[HISS] Si DB backed by three Si atoms near the Si(001)/HfO2 interface, 0.7 Å into the Si from interface 2, the lower (001) face of Si against HfO2, total charge 0, reaction: Si-H + H2O → Si-OH + H2 (remark: one path at one site in one model; an end point may not be fully relaxed; not checked against measurements): IS energy vs. isolated neutral passivated site + H2O(g) = -0.57 eV
[r²SCAN+rVV10] Si0.5Ge0.5(001)/SiO2 interface with Si0.5Ge0.5 pseudomorphically strained to Si, Si dangling bond (backed by two Si and one Ge, a centre of the Pb family) near the interface, 0.9 Å into the Si0.5Ge0.5 from interface 1, total charge 0, reaction: Si-H + H2O → Si-OH + H2 (remark: one path at one site in one model; the reactants have a lower arrangement; not checked against measurements): IS energy vs. isolated neutral passivated site + H2O(g) = -0.23 eV
[r²SCAN+rVV10] SiO2 on Si0.75Ge0.25(001) strained to Si, Si dangling bond (backed by two Si and one Ge, a centre of the Pb family) near the interface, 0.9 Å into the Si0.75Ge0.25 from interface 1, total charge 0, reaction: Si-F + H2O → Si-OH + HF (remark: one path at one site in one model; the reactants have a lower arrangement; not checked against measurements): IS energy vs. isolated neutral passivated site + H2O(g) = -0.25 eV
[r²SCAN+rVV10] Si DB with Si_2O backbonding near the Al2O3/Si(001) interface, 0.6 Å into the Si from interface 2, the lower (001) face of Si against Al2O3, total charge 0, reaction: Si-F + H2O → Si-OH + HF (remark: one path at one site in one model; an end point may not be fully relaxed; not checked against measurements): IS energy vs. isolated neutral passivated site + H2O(g) = -1.23 eV, ΔETS relative to a lone neutral passivated DB and H2O gas = 0.71 eV